Calculated properties

| Compound | Symmetry | System | Theory | Remark | Electron work function [eV] |
|---|---|---|---|---|---|
| Sr2PdAg(110) slab | No. 225 | 5.3 Å film | rev-vdW-DF2 | doubtful | 2.5 |
| Pd2Ni6N(111) slab | No. 225 | 4.2 Å film | r2SCAN+rVV10 | - | 5.2 |
| La2Ru2Ga2C(100) slab | No. 12 | 12.9 Å film | r2SCAN+SOC | - | 3.6 |
| SrLaSi4(100) slab | No. 119 | 8.7 Å film | LDA | - | 3.5 |
| BaGa2Ge2 | P-3m1 | (10-11) surface, 13.4 Å film | LDA | - | 3.4 |
| MgRhNiIn(110) slab | No. 216 | 6.6 Å film | HSE | - | 4.2 |
| CsCl-type LiTl(110) slab | - | 21.7 Å film | HSE | - | 3.5 |
| ScTi3In3(0001) slab | No. 176 | 11.7 Å film | MS0 | - | 4.1 |